Computed values

[r2SCAN] CaV2O6 (space group C2/m), at 300 K: wavenumber below which modes carry 50% of the heat in a polycrystal with 100 nm grains = 102 cm^-1, wavenumber below which modes carry 90% of the heat in a polycrystal with 100 nm grains = 515 cm^-1